With DFT-HSE06, we obtain for Pca21-phase ZrO2 doped with 6.25% La and 3.12% Ce (cation-site basis) and containing 1.56% compensating O vacancies (O-site basis) (0 GPa, Zr29La2CeO63 quasirandom supercell, single configuration) (remark: not checked against measurements) an a lattice parameter of 5.303 angstrom, a lattice constant b of 5.097 angstrom and a unit-cell edge c of 5.148 angstrom. With rev-vdW-DF2, we obtain for SiH2 adsorbed on Si-terminated PtSi(011) (axes b < a < c) a Bader charge on the adsorbate (net) of 0.43 e, a Δφ on adsorption at 1.58 nm² per adsorbate of -0.15 eV and a top harmonic vibrational frequency of the adsorbed species of 2161 cm^-1. With ωB97M-V//ωB97X-D3(BJ), we obtain for the gas-phase abstraction SiH2I2 + SiH3 → SiH2I + SiH3I an enthalpy change of the reaction at 298 K of -8.4 kJ mol⁻¹, a reaction Gibbs free energy (T = 100 °C, p = 1 bar) of -12.6 kJ mol⁻¹, a reaction Gibbs free energy (T = 200 °C, p = 1 bar) of -13.9 kJ mol⁻¹, a reaction Gibbs free energy (T = 300 °C, p = 1 bar) of -15.2 kJ mol⁻¹ and a reaction Gibbs free energy (T = 400 °C, p = 1 bar) of -16.6 kJ mol⁻¹. Calculations on oxygen vacancy occupied by one hydrogen atom in amorphous InGaZnO4 (quench rate 270 K/ps) (mean over 3 sites with 2 In + 1 Ga + 1 Zn around the site) with DFT-HSE06 (remark: a learned potential made the glass; not checked against measurements) yield a H incorporation energy per atom in the vacancy, referenced to H2 gas, charge 0 when empty and +1 when filled, Fermi level at the CBM (negative is favorable) of -0.32 eV and a H incorporation energy per atom in the vacancy, referenced to H2 gas, charge +2 when empty and +1 when filled, Fermi level at the CBM (negative is favorable) of -0.40 eV. With DFT-PBEsol, we obtain for the solute Cd on the (111) surface of Ni in Fm-3m (unreconstructed, with the A step (close-packed, with a square microfacet), on the vicinal (557) surface with terraces 12.0 Å wide, one Cd per 7.3 Å of step, with Cd in place of a step-edge Ni atom) (remark: converged only to about 0.04 eV) a ΔΦ relative to the clean surface of -0.13 eV. Calculations on gaseous HfCl4(CO) (name: carbonyltetrachlorohafnium) with ωB97X-D3(BJ) yield a largest chlorine–hafnium–chlorine bond angle of 116 °. With rev-vdW-DF2//r2SCAN+rVV10, we obtain for the ligand transfer F* + AlCl(CH3)2 → Cl* + AlF(CH3)2, which hands Cl to a top Si atom (originally bonded to 3 O and 1 F) on α-cristobalite SiO2(101) with an F coverage of 4.9 nm⁻² (periodic surface cell, 1.63 nm² in area) (remark: r2SCAN+rVV10 missed its lab check on barriers; a higher saddle may lie on the way; the saddle covers only part of the step) an activation energy Ea, referenced to the adsorbed state of 0.70 eV, a transition-state energy relative to the separated reactants of 0.25 eV and an overall barrier height with desorption, max(Ej − Ei) for state j after state i of 0.70 eV. Calculations on Ru(C2H5)Cp(CO)2 adsorbed on Ru(10-15) with optB88-vdW//rev-vdW-DF2 (remark: the same calculation in rev-vdW-DF2 missed its lab check) yield an E_ads (negative if bound) of -3.33 eV and a formation energy referenced to solid Ru and gas-phase CH4, H2O and H2 of 7.62 eV.